* KNiO2 in C2/m, #12: r²SCAN+U density 3.14 g/cm^3
* LiBiCu2O4 in P4/mmm, #123: r²SCAN+rVV10 density 7.45 g/cm^3, energy of cohesion 4.05 eV atom⁻¹
* Ba2MnTeO6 in Fm-3m, #225: r2SCAN density 6.62 g/cm^3, formation energy with respect to competing phases 36 meV/atom, energy of cohesion 4.98 eV atom⁻¹
* perovskite LaWN3: r2SCAN density 9.34 g/cm^3, energy of cohesion 6.47 eV atom⁻¹
* YPdCdGe2 in I-4m2, #119: r2SCAN density 7.74 g/cm^3, energy of cohesion 3.99 eV atom⁻¹, Fermi-level density of states 0.21 per eV per atom
* Ta3WC3 in P4/mmm, #123: r2SCAN density 15.11 g/cm^3, formation energy with respect to competing phases 85 meV/atom, energy of cohesion 8.32 eV atom⁻¹, Fermi-level density of states 0.34 per eV per atom
* SbAsBr5F3 in Cm, #8: r²SCAN+D4 density 3.73 g/cm^3
* LaOsP in P4/nmm, #129: PBE density 8.89 g/cm^3, formation energy with respect to competing phases 246 meV/atom, energy of cohesion 6.19 eV atom⁻¹, Fermi-level density of states 0.21 per eV per atom
* GdAuGe in P-6m2, #187: r2SCAN density 11.06 g/cm^3, formation energy with respect to competing phases 31 meV/atom, energy of cohesion 4.63 eV atom⁻¹, Fermi-level density of states 0.21 per eV per atom
* RbKTe3 in Pmmn, #59: r2SCAN density 4.35 g/cm^3, formation energy with respect to competing phases 10 meV/atom, energy of cohesion 2.54 eV atom⁻¹
* U2AsN2 in P-3m1: PBE density 11.26 g/cm^3, energy of cohesion 6.50 eV atom⁻¹, Fermi-level density of states 1.39 per eV per atom
* EuGaO2Cl in C2/m, #12: r2SCAN density 5.52 g/cm^3, formation energy with respect to competing phases 43 meV/atom, energy of cohesion 4.91 eV atom⁻¹
* Zn(IO3)2 in P21, #4: r²SCAN+D4 density 5.30 g/cm^3, formation energy with respect to competing phases -88 meV/atom; vs expt.: Zn(IO3)2 (phase not stated): density 5.063 g/cm³ (278 K)
* Rb2MgI4 in I4/mmm, #139: r²SCAN+rVV10 density 3.92 g/cm^3, energy of cohesion 2.80 eV atom⁻¹
* Y6WO12 in R-3, #148: r2SCAN density 5.89 g/cm^3, formation energy with respect to competing phases -17 meV/atom, energy of cohesion 7.14 eV atom⁻¹; vs expt.: Y6WO12 (Fm-3m): density 6000 kg/m³
* BaZn(O2)2 in I-42d, #122: r2SCAN density 4.60 g/cm^3, formation energy with respect to competing phases 249 meV/atom, energy of cohesion 3.82 eV atom⁻¹
* Ba5I8Cl2 in C2/m, #12: PBE density 4.00 g/cm^3, energy of cohesion 3.49 eV atom⁻¹
* FeVO(PO4) in C2/c, #15: r²SCAN+U density 4.04 g/cm^3, formation energy with respect to competing phases 3 meV/atom
* Y3AuI3 in P21/m, #11: PBE density 5.87 g/cm^3, formation energy with respect to competing phases 60 meV/atom, energy of cohesion 3.85 eV atom⁻¹, Fermi-level density of states 0.61 per eV per atom
* BiZnO2Cl in P4mm, #99: r²SCAN+rVV10 density 6.45 g/cm^3, formation energy with respect to competing phases 46 meV/atom, energy of cohesion 3.77 eV atom⁻¹
* Hf4In3 in P6/mmm: r2SCAN density 11.67 g/cm^3, energy of cohesion 4.88 eV atom⁻¹, Fermi-level density of states 0.282 per eV per atom
* TaNbC2 in I41/amd, #141: r2SCAN density 11.06 g/cm^3, formation energy with respect to competing phases 0 meV/atom, energy of cohesion 8.07 eV atom⁻¹, Fermi-level density of states 0.32 per eV per atom
* SrOs4Si4 in P42/nmc, #137: r2SCAN density 11.10 g/cm^3, energy of cohesion 6.23 eV atom⁻¹, Fermi-level density of states 0.55 per eV per atom
* Li2PtH6 in Fm-3m: PBEsol density 4.95 g/cm^3